DFT (r2SCAN) predicts that the (331) surface of Cu2HfIn in Fm-3m has a surface energy of 1.61 J/m². r2SCAN+rVV10 predicts that the (100) surface of Cu in Fm-3m has a surface energy of 2.06 J/m². Experimentally, it has a surface energy of 1.7 J/m² (single crystal, (100) face, 300 K). DFT (r2SCAN) predicts that interstitial Ar in Mo3C2 in R-3c (remark: with a doubt in its output) has a binding energy of one added Ar atom of -9.27 eV. r2SCAN+rVV10 gives an Y₂Hf₂N₃(011̄8) slab in R3̄m a surface energy of 1.45 J/m². DFT (r2SCAN) predicts that a B2 ScMg(310) slab has a surface energy of 1.24 J/m². DFT (r2SCAN) predicts that an YZrO₃(001) slab in C2 has a surface energy of 1.18 J/m². DFT (r2SCAN) predicts that Pt₂MnSi in Pnma has a volume of 15.2 Å³ per atom. r2SCANh predicts that Sr₁₅NiGe₁₆O₄₈ in Imm2 (remark: the magnetic order is undecided) has a net magnetic moment of 0.03 μB per atom. DFT (r2SCAN) predicts that a SrMg₈Al₄(101) slab in I4/mmm has a surface energy of 0.77 J/m². DFT (r2SCAN) gives Ho₂Ir₂Zn in Immm (remark: 4f moments left out) a net magnetic moment of 0.00 μB per atom. hybrid DFT (HSE06) gives Ca₃MoN₄ in Pmn2₁ a calculated least direct gap of 3.75 eV, a density of 3.45 g/cm³ and an energy above competing phases of -66 meV/atom. DFT (r2SCAN) predicts that Nd₂Ni₂In in P4/mbm has a formation energy of -0.44 eV per atom.